Task: estimate the DFT (r2SCAN) result for a 3C-SiC crystal (F-43m) with 3.0×10²¹ zinc atoms per cubic centimeter incorporated on 6.25% of its carbon sites (neutral dopants in a periodic supercell, undoped r2SCAN lattice parameters, without SOC) (remark: not checked against measurements).
Answer: calculated Eg (undoped host) 1.720 eV

Task: estimate the HSE06 on r²SCAN+rVV10 geometries result for 2H-MoS2:Cl (P63/mmc, 6.25% S-site substitution, [Cl] = 2.3×10²¹ cm⁻³) (bulk vdW solid, neutral dopant array, undoped-host lattice parameters from r2SCAN+rVV10, site point group 3m, SOC off) (remark: not checked against measurements).
Answer: calculated Eg (undoped host) 1.489 eV

Q: What does TASK on r²SCAN geometries give for Ti-doped Si (Fd-3m, 7.7×10²⁰ cm⁻³, 1.56 at.% substitutional Ti) (neutral dopants in a periodic supercell, undoped r2SCAN lattice parameters, without SOC) (remark: not checked against measurements)?
A: The calculated Eg (undoped host) is 1.024 eV and the calculated occupied–unoccupied gap of the doped cell on the sampled k-grid is 0.965 eV.

Task: estimate the HSE06 on r²SCAN+rVV10 geometries result for P3̅m1 HfS2 with As at 6.2×10²⁰ cm⁻³ on 2.08% of S sites (ordered uncharged dopants in a bulk layered crystal, r2SCAN+rVV10-optimized lattice of the undoped material, spin-orbit effects ignored) (remark: not checked against measurements).
Answer: calculated Eg (undoped host) 1.855 eV and calculated occupied–unoccupied gap of the doped cell on the sampled k-grid 0.769 eV

Q: What does DFT (r2SCAN) give for Zr-doped InGaZnO4 (R3m, 4% of Zn sites, 4.9×10²⁰ cm⁻³) (crystal with separate Ga and Zn layers, neutral dopants in a periodic supercell, undoped r2SCAN lattice parameters, without SOC) (remark: not checked against measurements)?
A: The calculated Eg (undoped host) is 1.749 eV.

Task: estimate the LAK on r²SCAN geometries result for GaAlAs2 (P-4m2) with Te on 6.25% of the As sites (1.4×10²¹ cm⁻³) (ordered alloy, periodic array of neutral dopants, at the undoped r2SCAN lattice, no spin-orbit coupling) (remark: not checked against measurements).
Answer: calculated Eg (undoped host) 1.808 eV

Task: estimate the HSE06 on r²SCAN geometries result for Si (Fd-3m) with Se on 0.781% of the Si sites (3.9×10²⁰ cm⁻³) (periodic array of neutral dopants, at the undoped r2SCAN lattice, no spin-orbit coupling) (remark: not checked against measurements).
Answer: calculated Eg (undoped host) 1.143 eV

Q: What does LAK on r²SCAN geometries give for GaAlAs2 (P-4m2) with Si on 3.12% of the Al sites (3.4×10²⁰ cm⁻³) (ordered alloy, periodic array of neutral dopants, at the undoped r2SCAN lattice, no spin-orbit coupling) (remark: not checked against measurements)?
A: The calculated Eg (undoped host) is 1.812 eV.

Q: What does DFT (r2SCAN) give for Li-doped CdTe (F-43m, 9.0×10²⁰ cm⁻³, 6.25% of Cd sites substituted) (without spin-orbit coupling, r2SCAN+rVV10 cell size and shape kept as before doping, periodically spaced neutral dopants) (remark: not checked against measurements)?
A: The calculated Eg (undoped host) is 1.208 eV.

Q: What does TASK on r²SCAN geometries give for 3C-SiC:Pb (F-43m, 1.56% of Si sites, [Pb] = 7.6×10²⁰ cm⁻³) (neutral dopants in a periodic supercell, undoped r2SCAN lattice parameters, without SOC) (remark: not checked against measurements)?
A: The calculated Eg (undoped host) is 1.990 eV and the calculated occupied–unoccupied gap of the doped cell on the sampled k-grid is 1.981 eV.

Q: What does HSE06 on r²SCAN geometries give for Hf_Ti-doped cubic SrTiO3 (Pm-3m) at 12.5% Ti-site occupancy (2.1×10^21 cm^-3) (neutral dopants in a periodic supercell, undoped r2SCAN lattice parameters, without SOC) (remark: not checked against measurements)?
A: The calculated Eg (undoped host) is 3.307 eV.

Task: estimate the LAK on r²SCAN geometries result for the 4H polytype of SiC (P6₃mc) in which indium occupies 1.56% of the silicon sites (7.6×10²⁰ dopants per cm³) (dopants: neutral and periodic, site: hexagonal, neighbors: 4 C, lattice: undoped r2SCAN, site symmetry: 3m, SOC: off) (remark: not checked against measurements).
Answer: calculated Eg (undoped host) 3.008 eV

Task: estimate the TASK on r²SCAN geometries result for S_N-doped cubic BN (F-43m) at 6.25% N-site occupancy (5.3×10^21 cm^-3) (neutral dopants in a periodic supercell, undoped r2SCAN lattice parameters, without SOC) (remark: not checked against measurements).
Answer: calculated Eg (undoped host) 5.445 eV

Task: estimate the TASK on r²SCAN geometries result for Mo_Sn-doped Zn2SnO4 (P4122) at 6.25% Sn-site occupancy, 7.7×10²⁰ cm⁻³ (neutral dopants in a periodic supercell, undoped r2SCAN lattice parameters, without SOC) (remark: not checked against measurements).
Answer: calculated Eg (undoped host) 2.894 eV

Task: estimate the TASK on r²SCAN geometries result for InP (F-43m) with F on 3.12% of the P sites (6.1×10²⁰ cm⁻³) (periodic array of neutral dopants, at the undoped r2SCAN+rVV10 lattice, site symmetry mm2, no spin-orbit coupling) (remark: not checked against measurements).
Answer: calculated Eg (undoped host) 1.835 eV

Task: estimate the DFT (r2SCAN) result for GaAs (F-43m) with Al on 1.56% of the Ga sites (3.4×10²⁰ cm⁻³) (periodic array of neutral dopants, at the undoped r2SCAN lattice, no spin-orbit coupling) (remark: not checked against measurements).
Answer: calculated Eg (undoped host) 0.925 eV and calculated occupied–unoccupied gap of the doped cell on the sampled k-grid 0.948 eV